First-principles data

According to SevenNet-l3i5 (machine-learned potential), NiCdZnSn [P3m1] has a bulk modulus of 59 GPa. At the GGA-PBE level, a (101) slab of In2 Ni1 [I4/mcm] (film thickness 4.2 Å) shows a surface energy of 0.72 J/m2. According to r2SCAN meta-GGA, an atomically thin sheet of S3 Sb2 [Pnma] (2 monolayers) has an ionization energy of 5.51 eV. At the PET-OMAD-S (machine-learned potential) level, neutral antisite Au on the Sb sublattice in Au1 Sb2 Sn2 [P-1] (30 atoms per supercell, pure elements as reference) shows a formation energy of -0.05 eV. At the PBE+D3(BJ) level, a (010) slab of As1 B2 Ga1 N2 [Cm] (film thickness 6.0 Å) (remark: doubtful: the cells may differ in a second way, such as a distortion that only some of them made, so their differences needn't come from the stated change) shows an electron affinity of 3.59 eV. At the DFT-LDA level, Se on the S site in S1 Sc1 [R-3m] (1-in-16 doping, with +3% equibiaxial strain parallel to (111)) shows a density of states within about 0.4 eV of the Fermi level of 0.569 states/eV per atom. According to GGA-PBEsol, a neutral Fe vacancy defect in Fe1 Ni6 Pt1 [P4/mmm] (32-atom host supercell) has a density of states within about 0.4 eV of the Fermi level of 1.235 states/eV per atom, a spin polarisation near the Fermi level of -54.16 %, a net spin moment of the cell of 25.01 μB and a largest spin moment on one atom of 2.817 μB. At the HSE06 hybrid DFT level, zinc-blende AlP [F-43m] shows a computed band gap of 2.29 eV. When AlP (F-43m) is measured, the band gap is 2.45 eV (300 K). At the r2SCAN+D4 level, As substituting for Se (next to 3 Bi) in a sheet of Bi3SbSe3Te3 (1 in 6) (remark: doubtful: the moment doesn't fit the electron count, so bands are partly filled on this k-mesh) shows a net spin moment of the cell of 0.778 μB and a largest spin moment on one atom of 0.122 μB. At the GGA-PBEsol level, a (001) slab of beta-MoGe2 [I4/mmm] (film thickness 16.4 Å) shows a density of states within about 0.2 eV of the Fermi level of 0.518 states/eV per atom. At the PW91 level, a neutral Pt vacancy defect (12-fold site) in Al1 Au1 P2 Pt10 [Pmmm] (28 atoms per supercell, pure elements as reference) (remark: doubtful: it includes the strain energy of another functional's geometry) shows a formation energy of 0.94 eV. At the GGA-PBE level, the (010) surface of RhCo2 [Immm] (3.6 Å film) shows a density of states within about 0.2 eV of the Fermi level of 1.267 states/eV per atom, a spin polarisation near the Fermi level of -53.63 % and a largest spin moment on one atom of 1.929 μB. At the r2SCAN meta-GGA level, a neutral Si vacancy in MgSiO3 [R3c] (40-atom cell) shows a computed widest gap near the Fermi level of 5.792 eV and a computed gap between filled and empty levels of 0.000 eV. In the lab, undoped MgSiO3 (enstatite, Pbca) shows a band gap of 8.8 eV (300 K, normal-incidence specular reflectance). According to GGA-PBEsol, Hf3 N5 Zr2 [R-3m] (remark: doubtful: it includes the strain energy of another functional's geometry) has a formation energy of -1.96 eV/atom. At the HSE06@PBE level, cubic AlN [F-43m] shows a computed band gap of 4.60 eV. As measured, AlN (F-43m) has a band gap of 5.4 eV (zincblende, 298 K). According to GFN1-xTB (tight binding), As substituting for Si (next to 3 C) in CSi3 [R3m] (1 in 21) has a density of states within about 0.4 eV of the Fermi level of 0.180 states/eV per atom.